First-principles data

The band of the O-H stretch of hydrogen-bonded OH bonded to Si (one mode per cell) at the reacting site after the step O-SiMe3* + HfCl4 → O-HfCl3* + SiMe3Cl (earlier: SiMe3(NMe2) binds at O-H and loses NMe2 as HNMe2) on alpha-cristobalite SiO₂ (101) surface carrying 4.9 × 10¹⁴ single silanols/cm² (lateral cell size 1.6 nm²) was studied in PBEsol (remark: the product may have lower forms), where its mean length of the stretching bonds equals 0.985 Å.